Calculated properties

We ran r²SCAN on a near-interface V_Ga-H defect in an Al2O3/GaN(0001) stack (0.8 Å into the GaN from interface 1, the Ga face, (0001), of GaN against Al2O3) (remark: one site in one model; the defect moves or rebonds away from this site; includes a wider rearrangement of the stack; not checked against measurements) and found that its binding energy (positive if bound) relative to interstitial H 5.1 Å into the GaN (Fermi level at the VBM of GaN) is 1.61 eV.